optB88-vdW run on SSe3Zr2 (P-3m1), ordered, space group P-3m1, 25% unlike pairs (remark: doubtful: the gap is so narrow that the bands may be inverted) finished: m_e* = 0.49 mₑ
PBE+D2 run on Mo2Se3Te (P3m1), -2.4% biaxial strain parallel to (0001) finished: m_e* = 0.44 mₑ
TPSS run on K4P2Zn (C2221), +1.5% biaxial strain parallel to (001) finished: m_e* = 0.26 mₑ
PBE run on Al2BaO6Zr (R32) finished: m_e* = 0.86 mₑ
r2SCAN run on Pb4S5Sb2Te2 (R-3m), uniaxial strain ε = -1.6% along [1-100] finished: m_e* = 0.13 mₑ
GLLB-SC run on AlGaN3Sc (P3m1), [1-100]–[11-20] shear strain: +1.8% (remark: doubtful) finished: m_e* = 0.54 mₑ
r2SCAN run on C (Fd-3m), at 4 GPa finished: m_e* = 0.38 mₑ; vs observed: C (diamond, Fd-3m) at ambient pressure: electron mass 0.386 m_e (single crystal, conductivity, time-resolved cyclotron resonance)
PBEsol run on magnesium chromite (I41/amd) finished: m_e* = 0.92 mₑ
PBE run on Cs4BiTaCl12 (R-3m), +0.5% biaxial strain in the (0001) plane (remark: doubtful: the result may have an error that comes from the set-up or the analysis) finished: m_e* = 5.16 mₑ
WC run on Cs3GaP2 (C2/c) finished: m_e* = 0.33 mₑ
PBE run on Ga5InN6 (R3), +0.8% biaxial strain parallel to (11-20) finished: m_e* = 0.12 mₑ
PBE+U run on Mg3Zn2O5 (R-3m), at 8 GPa finished: m_e* = 0.34 mₑ
PBEsol+D3 run on Ga2SSe (P63mc) finished: m_e* = 0.44 mₑ
GFN1-xTB (tight binding) run on GeSi6 (R3m), +2% biaxial strain in the (0001) plane, other dimensions held finished: m_e* = 0.38 mₑ
PBE run on GeMgO6SiZn (R3) finished: m_e* = 0.32 mₑ
PBEsol run on MgO2Pb (P4mm) finished: m_e* = 0.63 mₑ
LDA run on Ga2InN3 (I-4m2), +2% [001] uniaxial strain, lateral dimensions fixed finished: m_e* = 0.08 mₑ
SCAN run on MgO4Sn3 (P4mm), P = 1.5 GPa finished: m_e* = 0.41 mₑ
LDA run on AlN3ScY (Imm2), uniaxial strain ε = +1.2% along [001] (remark: doubtful) finished: m_e* = 0.28 mₑ
LDA run on Sn3S5Se (P3m1) finished: m_e* = 0.34 mₑ
AM05 run on WMoO6 (P4cc), +1.5% uniaxial strain along [001], other dimensions held (remark: doubtful) finished: m_e* = 0.22 mₑ
LDA run on Ba2CaHf3O9 (Cmmm) finished: m_e* = 0.46 mₑ
rVV10 run on PtS4Zr (P2/m) finished: m_e* = 0.42 mₑ
PBEsol run on AsIn3P2 (I-4m2), -0.8% biaxial strain parallel to (100) (remark: doubtful: the gap is so narrow that the bands may be inverted) finished: m_e* = 0.02 mₑ